Calculated properties

Fe8Co2Ga (C2/m) by r2SCAN → states at the Fermi level per eV per atom of its element (Fe 3d) 0.42, states at the Fermi level per eV per atom of its element (Co 3d) 0.27, states at the Fermi level per eV per atom of its element (Ga 4s) 0.054, states at the Fermi level per eV per atom of its element (Ga 4p) 0.21
EuNi2Ge2 (I4/mmm) by r2SCAN → states at the Fermi level per eV per atom of its element (Eu 5d) 0.57, states at the Fermi level per eV per atom of its element (Eu 4f) 1.07, states at the Fermi level per eV per atom of its element (Ni 3d) 0.80, states at the Fermi level per eV per atom of its element (Ge 4s) 0.039, states at the Fermi level per eV per atom of its element (Ge 4p) 0.42
YPd6Al (P4/mmm) by r2SCAN → states at the Fermi level per eV per atom of its element (Y 4d) 0.38, states at the Fermi level per eV per atom of its element (Pd 4d) 0.58, states at the Fermi level per eV per atom of its element (Al 3p) 0.16
V3Ga2C (P4132) by r2SCAN → states at the Fermi level per eV per atom of its element (V 3d) 0.82, states at the Fermi level per eV per atom of its element (Ga 4s) 0.007, states at the Fermi level per eV per atom of its element (Ga 4p) 0.071, states at the Fermi level per eV per atom of its element (C 2p) 0.049
SrSc2In3 (P4/mmm) by r2SCAN → states at the Fermi level per eV per atom of its element (Sr 4d) 0.46, states at the Fermi level per eV per atom of its element (Sc 3d) 1.14, states at the Fermi level per eV per atom of its element (In 5s) 0.057, states at the Fermi level per eV per atom of its element (In 5p) 0.26
DyNiC2 (Amm2) by r2SCAN → states at the Fermi level per eV per atom of its element (Dy 5d) 0.42, states at the Fermi level per eV per atom of its element (Ni 3d) 0.29, states at the Fermi level per eV per atom of its element (C 2p) 0.14
Ti3Ru2Sn3 (P-62m) by r2SCAN → states at the Fermi level per eV per atom of its element (Ti 3d) 0.48, states at the Fermi level per eV per atom of its element (Ru 4d) 0.33, states at the Fermi level per eV per atom of its element (Sn 5s) 0.054, states at the Fermi level per eV per atom of its element (Sn 5p) 0.14
La2Pt2In (P4/mbm) by r2SCAN → states at the Fermi level per eV per atom of its element (La 5d) 0.71, states at the Fermi level per eV per atom of its element (La 4f) 0.099, states at the Fermi level per eV per atom of its element (Pt 5d) 0.16, states at the Fermi level per eV per atom of its element (In 5s) 0.052, states at the Fermi level per eV per atom of its element (In 5p) 0.71
Yb2PI (R-3m) by r2SCAN+rVV10 → states at the Fermi level per eV per atom of its element (Yb 5d) 0.034, states at the Fermi level per eV per atom of its element (Yb 4f) 1.30, states at the Fermi level per eV per atom of its element (P 3p) 0.033, states at the Fermi level per eV per atom of its element (I 5p) 0.012
G-phase Ta6Fe16Si7 by r2SCAN → states at the Fermi level per eV per atom of its element (Ta 5d) 0.52, states at the Fermi level per eV per atom of its element (Fe 3d) 0.65, states at the Fermi level per eV per atom of its element (Si 3p) 0.13
Ba2SrZn9 (R-3m) by r2SCAN → states at the Fermi level per eV per atom of its element (Ba 5d) 0.88, states at the Fermi level per eV per atom of its element (Sr 4d) 0.89, states at the Fermi level per eV per atom of its element (Zn 3d) 0.008
Sr2Zn5Sn (Cmcm) by r2SCAN → states at the Fermi level per eV per atom of its element (Sr 4d) 0.93, states at the Fermi level per eV per atom of its element (Zn 3d) 0.009, states at the Fermi level per eV per atom of its element (Sn 5s) 0.025, states at the Fermi level per eV per atom of its element (Sn 5p) 0.68
La4B4Cl5 (C2/m) by r2SCAN → states at the Fermi level per eV per atom of its element (La 5d) 0.11, states at the Fermi level per eV per atom of its element (La 4f) 0.031, states at the Fermi level per eV per atom of its element (B 2p) 0.063, states at the Fermi level per eV per atom of its element (Cl 3p) 0.005
Ca5Ge3 (I4/mcm) by r2SCAN → states at the Fermi level per eV per atom of its element (Ca 3d) 0.13, states at the Fermi level per eV per atom of its element (Ge 4s) 0.002, states at the Fermi level per eV per atom of its element (Ge 4p) 0.29
CaHfAsP (R3m) by r2SCAN → states at the Fermi level per eV per atom of its element (Ca 3d) 0.074, states at the Fermi level per eV per atom of its element (Hf 5d) 0.15, states at the Fermi level per eV per atom of its element (As 4s) 0.001, states at the Fermi level per eV per atom of its element (As 4p) 0.098, states at the Fermi level per eV per atom of its element (P 3p) 0.080
CaPdSi2 (Cmcm) by r2SCAN → states at the Fermi level per eV per atom of its element (Ca 3d) 0.26, states at the Fermi level per eV per atom of its element (Pd 4d) 0.21, states at the Fermi level per eV per atom of its element (Si 3p) 0.33
Cu15Zn4Ge (P4/mmm) by r2SCAN → states at the Fermi level per eV per atom of its element (Cu 3d) 0.10, states at the Fermi level per eV per atom of its element (Zn 3d) 0.007, states at the Fermi level per eV per atom of its element (Ge 4s) 0.079, states at the Fermi level per eV per atom of its element (Ge 4p) 0.54
Pa2RhC2 (I4/mmm) by r2SCAN → states at the Fermi level per eV per atom of its element (Pa 6d) 0.37, states at the Fermi level per eV per atom of its element (Pa 5f) 0.65, states at the Fermi level per eV per atom of its element (Rh 4d) 0.18, states at the Fermi level per eV per atom of its element (C 2p) 0.074
NiIrSb (P4/nmm) by r2SCAN → states at the Fermi level per eV per atom of its element (Ni 3d) 0.13, states at the Fermi level per eV per atom of its element (Ir 5d) 0.12, states at the Fermi level per eV per atom of its element (Sb 5s) 0.020, states at the Fermi level per eV per atom of its element (Sb 5p) 0.077
HfZrTa2Si2 (I4mm) by r2SCAN → states at the Fermi level per eV per atom of its element (Hf 5d) 0.45, states at the Fermi level per eV per atom of its element (Zr 4d) 0.50, states at the Fermi level per eV per atom of its element (Ta 5d) 0.53, states at the Fermi level per eV per atom of its element (Si 3p) 0.12
Mg6InGa (P4/mmm) by r2SCAN → states at the Fermi level per eV per atom of its element (In 5s) 0.061, states at the Fermi level per eV per atom of its element (In 5p) 0.65, states at the Fermi level per eV per atom of its element (Ga 4s) 0.053, states at the Fermi level per eV per atom of its element (Ga 4p) 0.66
Sc2Ni2Rh4B (I4/mmm) by r2SCAN → states at the Fermi level per eV per atom of its element (Sc 3d) 0.18, states at the Fermi level per eV per atom of its element (Ni 3d) 0.52, states at the Fermi level per eV per atom of its element (Rh 4d) 0.45, states at the Fermi level per eV per atom of its element (B 2p) 0.12
V5W5Si6 (Amm2) by r2SCAN → states at the Fermi level per eV per atom of its element (V 3d) 1.07, states at the Fermi level per eV per atom of its element (W 5d) 0.81, states at the Fermi level per eV per atom of its element (Si 3p) 0.085
Ca2CuAl3 (P63/mmc) by r2SCAN → states at the Fermi level per eV per atom of its element (Ca 3d) 0.31, states at the Fermi level per eV per atom of its element (Cu 3d) 0.091, states at the Fermi level per eV per atom of its element (Al 3p) 0.27